Calculated properties

[r2SCAN] Pd3Tl2S2 (R-3m), Ge substituting for Tl (8-fold site), 1 in 8: density of states within about 0.4 eV of the Fermi level = 0.503 states/eV per atom
[optB88-vdW] Fr2AsOF5 (I4mm), neutral Fr vacancy, 36-atom cell (remark: doubtful: the moment doesn't fit the electron count, so bands are partly filled on this k-mesh): theoretical widest gap near the Fermi level = 3.453 eV, theoretical gap between filled and empty levels = 0.030 eV
[DD-RSH-CAM] β-B₄CuO₇, Si_{B} (site 2 of 2), on 1 of 16 sublattice sites: net spin moment of the cell = 3 μB, largest spin moment on one atom = 0.909 μB
[HISS] SrHN (I4mm), (110) surface, 7.9 Å film: electron affinity = 0.97 eV
[r2SCAN+rVV10] cubic Co₄PtTi (F4̄3m, No. 216), V_{Pt} (q = 0), 24-atom supercell (remark: doubtful): density of states within about 0.4 eV of the Fermi level = 0.902 states/eV per atom, spin polarisation near the Fermi level = -55.99 %, net spin moment of the cell = 23.99 μB, largest spin moment on one atom = 1.848 μB
[r2SCAN+SOC] tetragonal Ge₂HfTi₂ (P4/mbm, No. 127): density of states within about 0.4 eV of the Fermi level = 0.687 states/eV per atom
[LDA] MgLa2HfO6 (P21/c), N substituting for O (site 3 of 3), 8.33% N: net spin moment of the cell = 1 μB, largest spin moment on one atom = 0.481 μB
[PBEsol] ScS (P63/mmc), (10-10) surface, 12.3 Å film: density of states within about 0.2 eV of the Fermi level = 0.633 states/eV per atom